TiN (100), bare, reaction AlMe2(OiPr) → C5H12AlO* + H* (by C-H scission, on the surface's metal atoms; AlMe2(OiPr) = isopropoxodimethylaluminium), 1.16 nm² cell
functional: r2SCAN+rVV10
transition-state Bader charge of the reacting Ti atom: 1.86 e
transition-state Bader charge of the reacting C atom: -1.05 e
transition-state Bader charge of the reacting H atom: -0.26 e